ferroelectric orthorhombic HfO₂, fluorine–fluorine defect pair (F_O–F_O), charge +1, spin 1/2, on the O site with 3 Hf at a mean 2.10 Å and the O site with 3 Hf at a mean 2.10 Å, about C1 symmetry, nucleus: Hf with 7 O at 2.04 to 2.27 Å, 5.8 Å from the atom with the most spin; PBEsol on HSE06 geometries (remark: hardly checked against measurements for such a metal; this charge is never the stable one; the electron may be partly the host's own; the orbital term is left out, and may be large; the isotropic part lacks core polarization); Hf-177 isotropic HFCC: 15.4 MHz; dipolar ¹⁷⁷Hf hyperfine coupling constant T (A∥ = a_iso + 2T): 0.44 MHz